First-principles data

formula  space group  system  functional  remark  result
Cd2Zn3S3Se2  No. 160  (11-20)-oriented surface, 6.0 Å thick film  GGA-PBEsol  -  ionization potential 5.82 eV
double perovskite NaLa2IrO6  -  neutral oxygen vacancy (site 3 of 3), 40-atom supercell, elemental reference states  MACE-MPA-0 (machine-learned potential)  -  E_f 3.24 eV
NiZrF6  No. 148  -  PBEsol+SOC  -  largest local magnetic moment (spin contribution) 1.696 μB; maximum absolute m_orb over all atomic sites 0.165 μB
RhCu  I41/amd  neutral Cu-on-Rh antisite, 32-atom cell  rev-vdW-DF2  -  electronic density of states near the Fermi level (within about 0.4 eV) 1.140 states/eV per atom
MgCu2Zn10  P-1  Co substituting for Cu (site 2 of 2), 1 in 4  HSE  -  substitutional energy 0.74 eV
Zr3W3N4  C2  neutral Zr-on-W antisite (site 2 of 2), 30-atom cell, from the pure elements  HSE  doubtful: it includes the strain energy of another functional's geometry  E_f -3.07 eV
MgCu2In  No. 194  neutral magnesium-on-copper antisite, 32-atom simulation cell  r²SCAN  -  electronic density of states near the Fermi level (within about 0.4 eV) 0.269 states/eV per atom
ZrCuGaSe3  No. 63  -  MS1  doubtful  hole eff. mass (directional harmonic avg.) 0.304 m₀
LiMgInO3  No. 44  (010)-oriented surface, 4.3 Å thick film  GGA-PBEsol  -  specific surface energy 0.92 J m⁻²
Mg2Fe3P  R-3m  -  r²SCAN  not the ground state  electronic density of states near the Fermi level (within about 0.4 eV) 0.642 states/eV per atom; spin polarization ratio near the Fermi energy -39.18 %; largest local magnetic moment (spin contribution) 2.274 μB
La2YGaN  No. 123  neutral gallium-on-lanthanum antisite, 30-atom supercell, elemental reference states  HSE  doubtful: it includes the strain energy of another functional's geometry  E_f 2.36 eV
WTi5C4Si2  No. 156  neutral silicon vacancy (next to 3 Ti and 3 W), 48-atom supercell, elemental reference states  HSE  doubtful: it includes the strain energy of another functional's geometry  E_f 2.07 eV
ScAgGa  No. 189  -  r²SCAN  -  enthalpy of formation -0.43 eV/atom
Mn5Si3-type V5Si3  -  iron substitutional on vanadium (8-fold site), 1 of 20 replaced  r²SCAN  -  electronic density of states near the Fermi level (within about 0.4 eV) 0.730 states/eV per atom; spin polarization ratio near the Fermi energy 12.79 %; M_tot per cell 10.33 μB; largest local magnetic moment (spin contribution) 1.946 μB
Mo3IrPtAl3  No. 143  -  GGA-PBEsol  -  electronic density of states near the Fermi level (within about 0.4 eV) 0.775 states/eV per atom
Mn4GeS8  No. 216  (001)-oriented surface, 4.6 Å thick film  r²SCAN  -  mean distance to the closest neighbouring atom 2.320 Å; geometric slab thickness excluding atomic radii 2.834 Å; minimum interatomic distance 2.286 Å
Mn5Ni  No. 189  -  MEAM (force field)  -  atomic volume 12.2 Å^3/atom
Pt3Al2  No. 194  (0001)-oriented surface, 19.4 Å thick film  HSE  -  calculated E_gap 0.00 eV
PdCu2  I4/mmm  -  HSE  -  electronic density of states near the Fermi level (within about 0.4 eV) 0.174 states/eV per atom
Ga7Te10  R32  Cd substituting for Te (site 1 of 5), 1 in 20  LDA  doubtful: it includes the strain energy of another functional's geometry  substitutional energy 1.99 eV
SrGeS3  Pm-3m  -  WC  -  atomic volume 21.5 Å^3/atom
AgMnTiS4  Imma  Cu substituting for Ag, 1 in 4  PBEsol+DMFT  -  maximum long-time d-shell magnetic moment in the paramagnetic phase 3.421 μB; maximum equal-time d-shell moment 3.626 μB
Nb5TiC6  No. 12  neutral niobium vacancy (site 3 of 3), 36-atom supercell, elemental reference states  r2SCAN+SOC  doubtful: it includes the strain energy of another functional's geometry  E_f 5.01 eV
RuCuAl3  No. 107  (110)-oriented surface, 8.8 Å thick film  GGA-PBEsol  doubtful  electronic density of states near the Fermi level (within about 0.2 eV) 0.395 states/eV per atom